Simulation summary

Formula; Symmetry; System; Functional; Remark; Result
hexagonal La2O3; P-3m1; interstitial Co, in the growth that favours it most, with chemical potentials relative to the elements of 0 eV for Co; r2SCAN with HSE06 band edges; "a lower state may be missing; not checked against measurements"; "energy of formation for net charge +3 with the electron chemical potential at the VBM -3.54 eV; energy of formation for net charge +2 with the electron chemical potential at the VBM -2.36 eV; energy of formation for net charge +1 with the electron chemical potential at the VBM -0.15 eV; energy of formation for net charge 0 with the electron chemical potential at the VBM 3.81 eV; energy of formation for net charge -1 with the electron chemical potential at the VBM 7.63 eV; energy of formation for net charge -2 with the electron chemical potential at the VBM 12.56 eV"
2H-MoTe2; P63/mmc; interstitial K, in the growth that favours it most, with chemical potentials relative to the elements of -1.86 eV for K; r2SCAN+rVV10 with HSE06 band edges; "a lower state may be missing; not converged with the cell's size; not checked against measurements"; "energy of formation for net charge +1 with the electron chemical potential at the VBM 2.10 eV; ΔHf (EF = E_VBM + Eg/2) 2.70 eV"
β-Si3N4; P63/m; interstitial B, in the growth that favours it most, with chemical potentials relative to the elements of -0.51 eV for B; r2SCAN with HSE06 band edges; "a lower state may be missing; an unsure finite-size correction; not checked against measurements"; "energy of formation for net charge -4 with the electron chemical potential at the VBM 23.86 eV; energy of formation for net charge -5 with the electron chemical potential at the VBM 29.74 eV"
Mg3CdTe4; P-43m; Si on Te's site, an ordered alloy, with the pure elements as reservoirs; HSE; not checked against measurements; energy of formation for net charge -2 with the electron chemical potential at the VBM 7.94 eV
AlInP2; No. 115; carbon interstitial (C_i), dopant-favourable growth limit, μ_C − μ_C(elemental) = 0 eV; r2SCAN with HSE06 band edges; "a lower state may be missing; not checked against measurements"; "energy of formation for net charge +2 with the electron chemical potential at the VBM 3.02 eV; energy of formation for net charge +1 with the electron chemical potential at the VBM 3.20 eV; energy of formation for net charge 0 with the electron chemical potential at the VBM 4.26 eV; energy of formation for net charge -1 with the electron chemical potential at the VBM 5.71 eV; energy of formation for net charge -2 with the electron chemical potential at the VBM 8.09 eV; ΔHf (EF = E_VBM + Eg/2) 4.26 eV"
ZrSiO4; I41/amd; B on Zr's site, in the growth that favours it most, with chemical potentials relative to the elements of -4.7 eV for B and -9.29 eV for Zr; r2SCAN with HSE06 band edges; not checked against measurements; "energy of formation for net charge +3 with the electron chemical potential at the VBM 3.33 eV; energy of formation for net charge +2 with the electron chemical potential at the VBM 3.92 eV; energy of formation for net charge +1 with the electron chemical potential at the VBM 4.62 eV; energy of formation for net charge -1 with the electron chemical potential at the VBM 7.05 eV; ΔHf (EF = E_VBM + Eg/2) 3.83 eV"
stibnite (Sb2S3); -; substitutional chromium on the antimony site (CrSb), Wyckoff position 4c, coordinated by 5 S at an average distance of 2.70 Å, most favourable growth conditions, Δμ_Cr = -1.99 eV and Δμ_Sb = 0 eV relative to the elemental phases; r2SCAN+rVV10 with HSE06 band edges; not checked against measurements; "energy of formation for net charge 0 with the electron chemical potential at the VBM 0.90 eV; energy of formation for net charge -1 with the electron chemical potential at the VBM 2.28 eV; energy of formation for net charge -3 with the electron chemical potential at the VBM 5.43 eV; ΔHf (EF = E_VBM + Eg/2) 0.90 eV"
BN; F-43m; interstitial Au, in the growth that favours it most, with chemical potentials relative to the elements of 0 eV for Au; r2SCAN with HSE06 band edges; "a lower state may be missing; not converged with the cell's size; the guest may have taken a host atom's site; not checked against measurements"; "energy of formation for net charge +1 with the electron chemical potential at the VBM 17.89 eV; energy of formation for net charge -1 with the electron chemical potential at the VBM 24.05 eV; ΔHf (EF = E_VBM + Eg/2) 20.79 eV"
rhombohedral Bi2Se3; -; substitutional silicon on the bismuth site (SiBi), dopant-favourable growth limit, (Δμ_Si, Δμ_Bi) = (-0.19, 0) eV with respect to the elements; r2SCAN+rVV10 with HSE06 band edges + a hydrogenic model with r2SCAN's band mass; not checked against measurements; energy of formation for net charge 0 with the electron chemical potential at the VBM 1.25 eV
BiSbTe3; No. 10; platinum interstitial (Pt_i), ordered alloy, under the most favorable growth conditions for the defect, Δμ_Pt = -1.14 eV relative to the elemental phase; r2SCAN+rVV10 with HSE06 band edges; "an unsure finite-size correction; a lower state may be missing; not checked against measurements"; "energy of formation for net charge +2 with the electron chemical potential at the VBM 1.88 eV; energy of formation for net charge 0 with the electron chemical potential at the VBM 1.71 eV; ΔHf (EF = E_VBM + Eg/2) 1.71 eV"
YAl3N4; Cm; Li on Y's site, an ordered alloy, in the growth that favours it most, with chemical potentials relative to the elements of -0.56 eV for Li and -2.89 eV for Y; r2SCAN with HSE06 band edges; "the host itself is unstable; the chemical potentials are unsure; not converged with the cell's size; not checked against measurements"; "energy of formation for net charge +2 with the electron chemical potential at the VBM -0.89 eV; energy of formation for net charge +1 with the electron chemical potential at the VBM -0.43 eV; energy of formation for net charge 0 with the electron chemical potential at the VBM 0.75 eV; energy of formation for net charge -1 with the electron chemical potential at the VBM 2.61 eV; energy of formation for net charge -2 with the electron chemical potential at the VBM 4.74 eV; ΔHf (EF = E_VBM + Eg/2) 0.75 eV"
luzonite Ga3AlAs4; P-43m; interstitial Co, an ordered alloy, in the growth that favours it most, with chemical potentials relative to the elements of -0.17 eV for Co; r2SCAN with HSE06 band edges; "a lower state may be missing; not checked against measurements"; "energy of formation for net charge +2 with the electron chemical potential at the VBM 1.69 eV; energy of formation for net charge +1 with the electron chemical potential at the VBM 1.17 eV; energy of formation for net charge 0 with the electron chemical potential at the VBM 2.74 eV; energy of formation for net charge -1 with the electron chemical potential at the VBM 4.37 eV; ΔHf (EF = E_VBM + Eg/2) 2.01 eV"
Ge4Se3S; P-1; interstitial H, an ordered alloy, in the growth that favours it most, with chemical potentials relative to the elements of -0.71 eV for H; r2SCAN+rVV10 with HSE06 band edges; "a lower state may be missing; not checked against measurements"; "energy of formation for net charge +1 with the electron chemical potential at the VBM 0.63 eV; energy of formation for net charge -1 with the electron chemical potential at the VBM 2.37 eV; ΔHf (EF = E_VBM + Eg/2) 1.36 eV"
MgZn7Se8; F-43m; Ge on Se's site, an ordered alloy, on the 16e site with 4 Zn neighbours at a mean 2.47 Å, in the growth that favours it most, with chemical potentials relative to the elements of 0 eV for Ge and -1.7 eV for Se; r2SCAN with HSE06 band edges; "an unsure finite-size correction; not checked against measurements"; energy of formation for net charge +4 with the electron chemical potential at the VBM 0.57 eV
rhombohedral Bi2Te3; No. 166; chlorine interstitial (Cl_i), μi = μi(pure element) for every species; HSE; "a lower state may be missing; not checked against measurements"; energy of formation for net charge +1 with the electron chemical potential at the VBM 0.35 eV
AlGa3P4; No. 215; substitutional scandium on the aluminum site (ScAl), alloy with ordered site occupancies, growth conditions best suited to forming the defect, μ_Sc − μ_Sc(elemental) = -2.35 eV, μ_Al − μ_Al(elemental) = -0.44 eV; r2SCAN with HSE06 band edges; "the defect may not keep this charge in a larger cell; not checked against measurements"; energy of formation for net charge -2 with the electron chemical potential at the VBM 6.93 eV
rhombohedral AlLaO3; -; substitutional iron on the aluminum site (FeAl), dopant-favourable growth limit, (Δμ_Fe, Δμ_Al) = (0, -4.11) eV with respect to the elements; r2SCAN with HSE06 band edges; "not converged with the cell's size; not checked against measurements"; energy of formation for net charge -2 with the electron chemical potential at the VBM 9.82 eV
LiNbO3-type TaLiO3; -; substitutional rhodium on the lithium site (RhLi), dopant-favourable growth limit, (Δμ_Rh, Δμ_Li) = (0, -3.09) eV with respect to the elements; r2SCAN with HSE06 band edges; not checked against measurements; "energy of formation for net charge +4 with the electron chemical potential at the VBM -8.09 eV; energy of formation for net charge +3 with the electron chemical potential at the VBM -6.90 eV; energy of formation for net charge +2 with the electron chemical potential at the VBM -5.32 eV; energy of formation for net charge +1 with the electron chemical potential at the VBM -1.52 eV; energy of formation for net charge 0 with the electron chemical potential at the VBM 2.21 eV; energy of formation for net charge -1 with the electron chemical potential at the VBM 6.77 eV"
rhombohedral Sb2Te3; R-3m; interstitial Ni, in the growth that favours it most, with chemical potentials relative to the elements of -0.5 eV for Ni; r2SCAN+rVV10 with HSE06 band edges; "an unsure finite-size correction; a lower state may be missing; the defect may not keep this charge in a larger cell; not checked against measurements"; "energy of formation for net charge +3 with the electron chemical potential at the VBM 1.91 eV; energy of formation for net charge +2 with the electron chemical potential at the VBM 1.52 eV"
cubic Sc2O3; Ia-3; Ta on Sc's site, on the 24d site with 6 O neighbours at a mean 2.12 Å, with the pure elements as reservoirs; HSE; "a hybrid suits this metal reservoir poorly; not checked against measurements"; energy of formation for net charge -2 with the electron chemical potential at the VBM 15.42 eV
Al2MgO4 spinel; No. 227; substitutional iridium on the magnesium site (IrMg), dopant-favourable growth limit, (Δμ_Ir, Δμ_Mg) = (0, -4.82) eV with respect to the elements; r2SCAN with HSE06 band edges; not checked against measurements; "energy of formation for net charge +2 with the electron chemical potential at the VBM -1.17 eV; energy of formation for net charge +1 with the electron chemical potential at the VBM 1.03 eV; energy of formation for net charge 0 with the electron chemical potential at the VBM 4.16 eV; energy of formation for net charge -1 with the electron chemical potential at the VBM 9.82 eV; energy of formation for net charge -2 with the electron chemical potential at the VBM 15.47 eV; ΔHf (EF = E_VBM + Eg/2) 4.16 eV"
Al3GaP4; No. 215; silicon interstitial (Si_i), chemically ordered alloy, elemental reservoirs (Δμi = 0 for all species); HSE; "a lower state may be missing; the guest may have taken a host atom's site; not checked against measurements"; energy of formation for net charge +4 with the electron chemical potential at the VBM 0.49 eV
tetragonal BaTiO3; P4mm; La on Ti's site, in the growth that favours it most, with chemical potentials relative to the elements of -7.53 eV for La and -8.88 eV for Ti; r2SCAN with HSE06 band edges; "the perfect host is probably unstable at 0 K; not checked against measurements"; energy of formation for net charge +1 with the electron chemical potential at the VBM 2.09 eV
3R-MoS2; R3m; Pb on Mo's site, in the growth that favours it most, with chemical potentials relative to the elements of -1.34 eV for Pb and -2.97 eV for Mo; r2SCAN+rVV10 with HSE06 band edges; "an unsure finite-size correction; not checked against measurements"; energy of formation for net charge -4 with the electron chemical potential at the VBM 10.34 eV